Calculated properties

Calculations on Br on C's site in 3C-SiC (F-43m) (charge +1) with DFT-PBEsol (remark: from a small supercell, whose images affect the defect strongly) yield a distance between Br and its 4 nearest Si neighbours of 2.38 Å and a stretching force constant between bromine and each of its 4 nearest silicon atoms of 4.2 eV/Å².